Computed values

| Compound | Symmetry | Case | Method | Remark | Result |
|---|---|---|---|---|---|
| (101) surface of α-cristobalite SiO2 with 4.9 Q³ silanols/nm² | - | band of the Si-O stretch of OH bonded to Si (one mode per cell) at the reacting site after the step O-H* + Hf(NEt2)4 → O-Hf(NEt2)3* + HNEt2, supercell cross-section 1.6 nm² | rev-vdW-DF2 | such values missed their lab check in r2SCAN+rVV10; the product may have lower forms | harmonic normal-mode frequency 945 1/cm |
| a-InGaZnO4 terminated by OH at an areal density of 6.9 nm⁻² | - | band of the bend of OH bonded to Ga and In (the lower in wavenumber of 2 such; one mode per cell) at the reacting site after the step O-ZrCl3* + H2O → O-ZrCl2(OH)* + HCl (earlier: ZrCl4 binds at O-H and loses Cl as HCl), supercell cross-section 1.2 nm² | GGA-PBEsol | such values missed their lab check in r2SCAN+rVV10; one small patch, and a learned potential made the glass; other bonds also changed, which the equation doesn't show; the product may have lower forms | harmonic normal-mode frequency 860 1/cm |
| β-Si3N4(0001) with 6.0 NH2/nm² and 6.0 NH/nm² | - | band of the N-H stretch of hydrogen-bonded NH bonded to two Si (the higher in wavenumber of 2 such; one mode per cell) at the reacting site after the step N-H* + SiCl4 → N-SiCl3* + HCl, supercell cross-section 1.5 nm² | GGA-PBEsol | such values missed their lab check in r2SCAN+rVV10; the product may have lower forms | harmonic normal-mode frequency 3040 1/cm |
| silicon (001) (clean, 2x1 reconstruction) | - | band of the Sn-H stretch of SnH bonded to three Si (one mode per cell) at the reacting site after the step GeH4(g) → GeH3* + H* (at the two atoms of one dimer (bare Si and bare Sn)), supercell cross-section 2.4 nm² | r2SCAN+rVV10 | the product may have lower forms | harmonic normal-mode frequency 1869 1/cm; fundamental frequency in the Morse oscillator model 1802 1/cm; ν̃_harm with H replaced by ²H 1327 1/cm |
| 4H-SiC | P63mc | Ga on Si's site next to Mg on Si's site, 4H polytype, charge -1, Cs symmetry, local vibrational mode: the 2nd highest of 3, mostly of atoms other than the defect's Mg, in a phonon gap | PBEsol at r2SCAN's lattice | its lab check passed, but had no case like this; the ground state's spin is unsure | mode frequency (harmonic) 665 1/cm |
| bare Ir(111) | - | band of the C-H stretch of CH2 bonded to C and Ir (mixed with the antisymmetric C-H stretch of CH3 bonded to C; the higher in wavenumber of 2 such; one mode per cell) at the reacting site after the step ZnEt* → Zn* + Et* (earlier: ZnEt2 dissociates at its bond to Et), 1.0 nm² cell | r2SCAN+rVV10 | such values missed their lab check in r2SCAN+rVV10; noisy force constants; the product may have lower forms | harmonic normal-mode frequency 3007 1/cm; fundamental frequency in the Morse oscillator model 2859 1/cm; ν̃_harm with H replaced by ²H 2222 1/cm |
| ferroelectric orthorhombic hafnium oxide | - | N substitutional on O neighboring a Si substitutional on Hf, charge +3, at a 3-fold site of O, C1 symmetry, local vibrational mode: the 2nd highest of 2 | HSE06 at r2SCAN's lattice | its lab check passed, but had no case like this | mode frequency (harmonic) 865 1/cm |
| zinc-blende InP | F-43m | O on P's site next to Sn on In's site, charge 0, C3v symmetry, local vibrational mode: the highest of 2, 2-fold degenerate | r²SCAN | - | mode frequency (harmonic) 419 1/cm; vibrational wavenumber in the harmonic approximation using a cell with 64 sites and a single k point 422 1/cm; harmonic wavenumber after ¹⁶O → ¹⁸O isotopic substitution of the defect's oxygen 397 1/cm |
| GaN(10-10) surface with each top-layer Ga capped by one NH2 and each top-layer N by one H | - | band of the Ga-N stretch of NH2 bonded to Ga (2 modes per cell) at the reacting site before the step N-H* + SiMe3(NMe2) → N-SiMe3* + HNMe2, supercell cross-section 1.0 nm² | GGA-PBEsol | - | mean harmonic wavenumber weighted by IR intensity 579 1/cm |
| adsorbate-free Mo(110) | - | band of the symmetric Mo-Si stretch of SiH bonded to three Mo (one mode per cell) at the reacting site after the step SiH3(NiPr2) → SiH3* + NiPr2*, supercell cross-section 1.1 nm² | rev-vdW-DF2 | such values missed their lab check in r2SCAN+rVV10; the product may have lower forms | harmonic normal-mode frequency 356 1/cm |
| hydroxylated α-Al2O3(0001) (15.3 bridging OH/nm²) | - | band of the antisymmetric C-H stretch of CH2 bonded to two C (mixed with the symmetric C-H stretch of CH3 bonded to C; one mode per cell) at the reacting site after the step O-H* + Ru(EtCp)2 → O-Ru(EtCp)* + EtCpH, supercell cross-section 1.4 nm² | r2SCAN+rVV10 | such values missed their lab check in r2SCAN+rVV10; the product may have lower forms | harmonic normal-mode frequency 3004 1/cm; fundamental frequency in the Morse oscillator model 2871 1/cm |
| ZnO (zinc oxide) | - | N substitutional on O neighboring a S substitutional on O, charge +2, C1 symmetry, local vibrational mode: the highest of 4, shared by the defect's S and N | r²SCAN | its lab check passed, but had no case like this | mode frequency (harmonic) 723 1/cm; harmonic wavenumber after ¹⁴N → ¹⁵N isotopic substitution at the defect N atom 706 1/cm; ω_harm (³²S → ³⁴S at the defect S atom) 717 1/cm |
| monoclinic zirconia | - | Ge substitutional on Zr neighboring a native O interstitial, charge 0, at a 4-fold site of O, C1 symmetry, local vibrational mode: the only one, mainly a stretch of O-O | HSE06 at r2SCAN's lattice | its lab check passed, but had no case like this; the structure may be metastable in r2SCAN | mode frequency (harmonic) 1080 1/cm |
| AlN(10-10), with one NH2 on each top Al and one H on each top N | - | band of the symmetric Si-C stretch of CH3 bonded to Si (mixed with the Al-N stretch of NH bonded to Al and Si; Si-N stretch of NH bonded to Al and Si; the lower in wavenumber of 2 such; one mode per cell) at the reacting site after the step N-H* + SiMe3(NMe2) → N-SiMe3* + HNMe2, 0.9 nm² cell | r2SCAN+rVV10 | the product may have lower forms; less sure, as it couples to atoms that were held | harmonic normal-mode frequency 555 1/cm |